Calculated properties

Hf3VS8 [C2/m] by r²SCAN+rVV10 => crystal density 5.34 g/cm^3
Ca13Y6F43 [R3] by DFT (r2SCAN) => electron effective mass in the ab plane 1.9 mₑ, m_e* along c 2.2 mₑ